With PBEsol, we obtain for the (010) surface of TlBiCl4 [Cmmm] (15.2 Å film) an electron affinity of 4.7 eV.

Calculations on a neutral Ga vacancy in CoGa2O4 [Fd-3m] (28-atom cell, from the pure elements) with r2SCAN (remark: doubtful: it includes the strain energy of another functional's geometry) yield a formation energy of 6.4 eV.

With PBE+D3, we obtain for the (10-10) surface of wurtzite AlN [P63mc] (13.5 Å film) (remark: doubtful: it includes the strain energy of another functional's geometry) a surface energy of 2.6 J/m2.

With PBE, we obtain for a (100) slab of In2Al2S5O [#5] (9.1 Å thin film) (remark: doubtful: it includes the strain energy of another functional's geometry) a surface energy of 0.4 J/m2.

Calculations on a (10-11) slab of CaZn2Sb2 [#164] (10.4 Å thin film) with PBE yield a surface energy of 0.3 J/m2.

With PBE, we obtain for BaSr2Ti2SnO9 [#156] an elastic Debye temperature of 577.1 K.

Calculations on HfTiGe2Si2 [#5] with PET-OMat-S (machine-learned potential) (remark: without LO-TO splitting) yield a highest zone-center phonon frequency of 347 cm-1.

With PBE+D3(BJ), we obtain for ZrTe2 [#164] a lattice constant a of 3.864 Å, a lattice constant c of 6.518 Å, a density of 6.825 g/cm³, a mean distance to the nearest neighbour of 2.881 Å and a mean spacing of the layers of 6.518 Å. Experimentally, it has a = 3.95, c = 6.63 Å (octahedral coordination) and a density of 6.38 g/cm³.

Calculations on ZrSnGeSi3N8 [Pm] with PW91 yield a volume of 13 Å³/atom.

Calculations on ZnSe [#119] (-1% biaxial strain in the (001) plane) with PBE yield a lattice constant a of 4.012 Å and a lattice constant c of 5.794 Å.

Calculations on a (001) slab of rock-salt InN (18.6 Å thin film) with PBEsol yield a mean distance to the nearest neighbour of 2.315 Å, a distance between the film's outermost nuclei of 16.25 Å and a shortest distance between two atoms of 2.302 Å.

With CHGNet 0.3.0 (machine-learned potential), we obtain for V3SnO8 [#71] a highest zone-centre vibration of the computed cell of 652.2 cm⁻¹ and an energy of mixing from VO2 and SnO2 in the P42/mnm structure of -4.623 meV/atom.

Calculations on CaCdF4 [#123] with PBE0@PBE yield a computed smallest direct gap of 7.124 eV.

With PBEsol, we obtain for Sn substituting for Al in Ti4AlC2Sb [P-6m2] (1 in 4) a substitution energy of -0.6 eV.

Calculations on Pt2Bi3 [#194] with PBEsol yield a density of states within about 0.4 eV of the Fermi level of 0.496 states/eV per atom.

Calculations on a neutral H interstitial in KCrO2 [C2/m] (32-atom cell) with mBJ yield a net spin moment of the cell of 1 μB and a largest spin moment on one atom of 2.730 μB.

With PBEsol, we obtain for the (100) surface of Ta2WMo2 [C2/m] (19.4 Å film) a surface energy of 3.2 J/m2.

With LDA, we obtain for LiInTe2 [#156] a computed band gap of 0.0 eV. In experiments on LiInTe2 (tetragonal, I-42d), the band gap is 1.5 eV (direct).

Calculations on anti-CdI2-type Ag2F with r2SCAN+D3(BJ) yield a density of states within about 0.2 eV of the Fermi level of 0.113 states/eV per atom.

Calculations on a (010) slab of TiTaSiGe [#8] (5.4 Å thin film) with optB86b-vdW yield a density of states within about 0.2 eV of the Fermi level of 0.842 states/eV per atom.

With PBE+D3(BJ), we obtain for a two-dimensional crystal of Hf2ZrSe3Te3 [#8] (1L) a formation energy of -1.0 eV/atom.

With r2SCAN, we obtain for NbW2V3C3 [R3] a computed band gap of 0.0 eV.

Calculations on rutile NiF2 [P42/mnm] (under -0.8% of biaxial strain in the (001) plane) with PBEsol yield a lattice constant a of 4.597 Å and a lattice constant c of 3.062 Å. In the lab, unstrained NiF2 (rutile, P42/mnm) shows a = 4.65, c = 3.083 Å.

With PBE, we obtain for the (111) surface of AuBi2 [Fm-3m] (4.1 Å film) a density of states within about 0.2 eV of the Fermi level of 0.624 states/eV per atom.

Calculations on a (11-20) slab of TaWN2 [#187] (8.7 Å thin film) with LDA (remark: doubtful: it includes the strain energy of another functional's geometry) yield a surface energy of 2.8 J/m2.

With PBE+D3(BJ), we obtain for InGa3Se4 [P21/m] a lowest optical phonon at the zone centre (negative if imaginary) of 17.71 cm⁻¹.

Calculations on NbO [#221] with PBEsol yield a lattice constant a of 4.191 Å, a density of 7.371 g/cm³, a mean distance to the nearest neighbour of 2.095 Å and a shortest distance between two atoms of 2.095 Å. In the lab, NbO (Pm-3m) shows a = 4.211 Å (cubic) and a density of 7.3 g/cm³ (X-ray).

With PBE, we obtain for HfVO4 [#11] a largest spin moment on one atom of 0.722 μB.

With PBEsol, we obtain for F substituting for N in TaN [P-3m1] (under -1.5% of biaxial strain in the (0001) plane, 1 in 18) a density of states within about 0.4 eV of the Fermi level of 0.280 states/eV per atom.

Calculations on neutral V_Si (site 3 of 4) in TiPt3Si4 [#6] (relative to the pure elements, supercell of 32 atoms) with rev-vdW-DF2 (remark: doubtful: it includes the strain energy of another functional's geometry) yield a formation energy of 1.9 eV.

Calculations on YNi3Rh2 [#191] with PBEsol yield a density of states within about 0.4 eV of the Fermi level of 1.375 states/eV per atom, a spin polarisation near the Fermi level of -8.37 % and a largest spin moment on one atom of 0.174 μB.

With LAK, we obtain for neutral Mg_Sn in L12 Mg3Sn (supercell size: 32 atoms, chemical potential limit: Sn-rich) (remark: doubtful: it includes the strain energy of another functional's geometry) a formation energy of 0.4 eV.